Calculated properties

[r²SCAN+rVV10] AlB3O6 (#162): ΔEf = -2.60 eV per atom
[r²SCAN+rVV10] AgMnF3 (Pnma): ΔEf = -2.22 eV per atom
[DFT-PBE] LiFe2Ga4 (#139): ΔEf = -0.20 eV per atom
[r²SCAN+rVV10] RbPbCl3 (#161): ΔEf = -1.77 eV per atom
[DFT (r2SCAN)] ZrHg3SnTe (P4/nmm): ΔEf = -0.36 eV per atom
[DFT (r2SCAN)] NaFeO2 (I-42d): ΔEf = -1.78 eV per atom [experiment: Na2Fe2O4 (phase not stated): formation enthalpy = -1330.5 kJ/mol (298 K)]
[r²SCAN+rVV10] Fe3Co3Ge2 (P-4m2): ΔEf = -0.18 eV per atom
[DFT (r2SCAN)] Li2MgTiO4 (#33): ΔEf = -2.85 eV per atom
[DFT (r2SCAN)] beta-AgVO3 (#8): ΔEf = -1.85 eV per atom
[DFT-PBE] Cs3Au5Zn (P4/mmm), no spin: ΔEf = -0.17 eV per atom
[DFT (r2SCAN)] Al2(BO3)F3 (R32): ΔEf = -3.08 eV per atom
[r²SCANh] NiO (Fm-3m): ΔEf = -1.48 eV per atom [experiment: formation enthalpy = -240.6 kJ/mol, or -1.247 eV/atom (298 K, composition NiO1.005)]
[r²SCAN+rVV10] LiCuCl2 (C2/m): ΔEf = -1.30 eV per atom
[DFT (r2SCAN)] Cs2Al2O(AsO4)2 (#2): ΔEf = -2.25 eV per atom
[r²SCAN+U] K6Mn7Sb3O18 (#2): ΔEf = -1.90 eV per atom
[r²SCAN+rVV10] Ca2PbHfO6 (#14): ΔEf = -2.85 eV per atom
[DFT-PBE] ZrNBr (#166): ΔEf = -1.65 eV per atom
[HSE06+D3] SiH3Cl (Cmc21): ΔEf = -0.35 eV per atom
[r²SCAN+rVV10] CuAs2O3Cl (#183): ΔEf = -1.01 eV per atom
[DFT (r2SCAN)] ThCu2Sn2 (#11): ΔEf = -0.38 eV per atom
[DFT (r2SCAN)] FeNiGe (P-62m): ΔEf = -0.10 eV per atom
[r²SCAN+rVV10] Rb8As2Te9 (P-1): ΔEf = -0.85 eV per atom
[r²SCAN+rVV10] Tl2HSBr (P21/m): ΔEf = -0.55 eV per atom
[r²SCAN+rVV10] Cu2MnSiSe4 (Pmn21): ΔEf = -0.50 eV per atom
[DFT (r2SCAN)] ScBN2 (#122): ΔEf = -1.28 eV per atom
[DFT (r2SCAN)] Sr5Br8 (P4/n): ΔEf = -2.17 eV per atom
[DFT (r2SCAN)] Li2CoAlS4 (#13): ΔEf = -1.13 eV per atom
[r²SCAN+rVV10] KNa5Bi2 (I41/amd): ΔEf = -0.51 eV per atom
[r²SCAN+rVV10] BaHAt (R-3m): ΔEf = -1.13 eV per atom
[r²SCAN+rVV10] Sc3C2Cl (#164): ΔEf = -1.25 eV per atom
[DFT-PBE] Ti2Al3C4 (#194): ΔEf = -0.38 eV per atom
[hybrid DFT (HSE06)] ordered Mg0.5Zn0.5O (#8): ΔEf = -2.13 eV per atom